r2SCAN+rVV10 gives Ba4PoSeI2 [P2/m] an energy of formation of -1.86 eV/atom.